{"formula": "Li/V co-substituted wurtzite AlN with cation-site fractions of 4.17% Li and 4.17% V", "case": "zero stress, single Al44Li2V2N48 SQS, monodomain state", "xc": "LDA", "remark": "not checked against measurements", "C11 [GPa]": 365, "C12 [GPa]": 140, "C13 [GPa]": 113, "C33 [GPa]": 324, "C44 [GPa]": 107}